At the r2SCAN level, Ag6ZnSn (Amm2) shows a bulk modulus of 94 GPa.

At the r2SCAN, at 300 K with vibrations level, Al6MoO12 (R-3) shows a volume at 300 K with vibrations by r2SCAN of 9.14 Å³ per atom.

According to r2SCAN, orthorhombic Nd3GaO6(1 3 1) surface (Cmc21) has a surface energy of 1.26 J/m2.

At the Meep, on r2SCAN level, Hf2PdH2 (I4/mmm) shows a wire-grid extinction ratio at 365 nm of 19.5 dB and a wire-grid transmittance at 365 nm of 67 %.

At the PBEsol+DMFT at 600 K with no U on the anions, paramagnetic, at long wavelengths level, Fe2GeO5 (P-1) shows a long-wave refractive index by DMFT of 1.93.

At the the RPA on the rivals' mixture (on r2SCAN's orbitals) level, orthorhombic NbSi (Cmcm) shows an energy above the rivals' mixture by the RPA of 63 meV per atom.

According to r2SCAN, orthorhombic HfTcB2 (Pnma) has a net magnetic moment of 0.00 μB/atom.

At the HSE06 with spin-orbit coupling where it matters, over all directions level, ilmenite-type MgSnO3 (R-3) shows a mean electron effective mass of 0.33 m_e.

At the r2SCAN level, LaCr2Si2C (P4/mmm) shows a mean ε2 of the transitions between bands from 800 to 2500 nm of 32.5, a mean absorption of a small sphere in water from 700 to 1350 nm of 5.3 μm² per μm³ and a mean absorption of a small sphere in water from 400 to 700 nm of 12.9 μm² per μm³.

At the HSE06 level, Mg2CdZnSe4 (I-42m) (temperature: 300) shows a lattice thermal conductivity in its best direction at 300 K by the Boltzmann equation in HSE06 of 8.53 W/(m K), a mean lattice thermal conductivity with one isotope of each element at 300 K by the Boltzmann equation in HSE06 of 8.28 W/(m K), a share of the heat-carrying phonons' scattering that is by four-phonon collisions at 300 K by the Boltzmann equation in HSE06 of 15.2 %, a free path beyond which half of the heat is carried at 300 K by the Boltzmann equation in HSE06 of 120.4 nm, a lattice thermal conductivity along a at 300 K by the Boltzmann equation in HSE06 of 8.53 W/(m K) and a lattice thermal conductivity along b at 300 K by the Boltzmann equation in HSE06 of 8.53 W/(m K).

At the HSE06 level, orthorhombic LiMo2O4 (Imm2) shows a volume of 10.4 Å³/atom.

At the HSE06 level, monoclinic La2CoGaO6 (C2/m) shows a theoretical least direct gap of 3.68 eV.

At the OFR2 level, Ti3CBi (Pm-3m) shows a density of 7.43 g/cm³ and a states at Fermi level of 1.07 per eV per atom.

According to r2SCAN+rVV10, orthorhombic Na2PdO2 (Immm) has a lattice thermal conductivity in its best direction at 300 K by the Boltzmann equation in r2SCAN of 48.09 W/(m K).

According to r2SCAN+rVV10, orthorhombic NaBi3O4Cl2(1 1 0) surface (Amm2) has a surface energy of 0.85 J/m2.

According to HSE06, Ca2Cd3Se4S (I-4m2) has a theoretical band gap of 2.15 eV.

At the r2SCAN level, X2-Lu2SiO5 (C2/c) shows a lattice thermal conductivity along a at 300 K by the Boltzmann equation in r2SCAN of 3.65 W/(m K), a lattice thermal conductivity along b at 300 K by the Boltzmann equation in r2SCAN of 3.66 W/(m K), a lattice thermal conductivity along c at 300 K by the Boltzmann equation in r2SCAN of 3.38 W/(m K), a free path beyond which half of the heat is carried at 300 K by the Boltzmann equation in r2SCAN of 35.6 nm, a mean lattice thermal conductivity with one isotope of each element at 300 K by the Boltzmann equation in r2SCAN of 3.51 W/(m K) and a share of the heat-carrying phonons' scattering that is by four-phonon collisions at 300 K by the Boltzmann equation in r2SCAN of 7.3 %. As measured, it has a thermal conductivity of 4.9 W/(m K) (monoclinic, single crystal, 303 K, undoped).

At the r2SCAN level, rhombohedral Ca4HfO6 (R-3c) shows a net magnetic moment of 0.00 μB/atom.

According to Ziman's formula (on r2SCAN's electron-phonon coupling, with PBEsol's spin-orbit correction), CaPt3Ge (P4mm) has a rise of the phonon-limited resistivity with temperature at 300 K in r2SCAN, with any correction for spin-orbit coupling of 0.350 % per K.

According to r2SCAN, orthorhombic Ti3Cu4Ga4 (Immm) has a volume of 14.2 Å³/atom.

At the r2SCAN+rVV10 level, monoclinic HfZr2O (C2/c) shows a formation energy of -1.53 eV/atom.

According to r2SCAN, with independent particles, rhombohedral Sc3TaZn3 (R3m) has a film's extinction coefficient k at 365 nm of 2.29 and a film's refractive index n at 365 nm of 2.15.

According to HSE06, on the structure from r2SCAN+U, tetragonal Ba2YCu3O6 has an electronic permittivity of 4.57.

At the vdW-DF3-opt2 level, orthorhombic ZrSb (Cmcm) shows a formation energy of -0.73 eV/atom.

According to G₀W₀@r2SCAN, Mo2B3 (Cmcm) has a lifetime of electrons at 2 eV by G0W0 of 5.1 fs, an inelastic mean free path of electrons at 2 eV by G0W0 of 1.89 nm, an inelastic mean free path of electrons at 5 eV by G0W0 of 0.8 nm, a lifetime of holes at 2 eV by G0W0 of 7.6 fs and an inelastic mean free path of holes at 2 eV by G0W0 of 4.3 nm.

At the r2SCANh level, tetragonal ordered ZnTe0.2Se0.8 (I-4) shows an electronic permittivity of 6.37, a lowest optical vibration at Γ of 74 cm⁻¹ and a highest vibration at Γ, with the longitudinal shift of 244 cm⁻¹.

At the Boltzmann equation in r2SCAN level, hexagonal AcN (P63mc) shows a share of the lattice thermal conductivity that is tunnelling between modes at 300 K by the Boltzmann equation in r2SCAN of 0.00 %, a ratio of the best direction's lattice thermal conductivity to the worst's at 300 K by the Boltzmann equation in r2SCAN of 1.33, a lattice thermal conductivity in r2SCAN at 300 K in the worst direction of 23.8 W/(m K), a mean width of the phonons, as a share of their frequency, at 300 K by the Boltzmann equation in r2SCAN of 0.70 % and a mean lattice thermal conductivity at 300 K by the Boltzmann equation in r2SCAN of 26.40 W/(m K).

According to HSE06, Ag2Ga2TeSe3 (C2) has a theoretical least direct gap of 1.32 eV, a density of 5.64 g/cm³ and an energy above competing phases of 9 meV/atom.

According to r2SCAN, trigonal Rh2Cu (P-3m1) has a shear modulus of 110 GPa and a Young's modulus of 286 GPa.

According to phonons at Γ and the response to a field (r2SCAN+rVV10), orthorhombic Th2Se5 (Pbcn) has a static permittivity, as AMSET was given it of 54.4 and a polar phonon's effective energy of 21 meV.

According to Boltzmann equation in PET-MAD, on a structure that the potential relaxed and DFT didn't, tetragonal Cu2MgSiTe4 (I-42m) (temperature: 300) has a share of the lattice thermal conductivity that is tunnelling between modes at 300 K by the Boltzmann equation in a learned potential of 0.97 %, a share of the heat-carrying phonons' scattering that is by four-phonon collisions at 300 K by the Boltzmann equation in a learned potential of 15.9 %, a free path beyond which half of the heat is carried at 300 K by the Boltzmann equation in a learned potential of 151.8 nm, a lattice thermal conductivity along a at 300 K by the Boltzmann equation in a learned potential of 8.14 W/(m K), a lattice thermal conductivity along b at 300 K by the Boltzmann equation in a learned potential of 8.14 W/(m K) and a lattice thermal conductivity along c at 300 K by the Boltzmann equation in a learned potential of 7.37 W/(m K).

According to HSE06, tetragonal Tl2Ba3O6 (I4/mmm) has a theoretical least direct gap of 1.41 eV.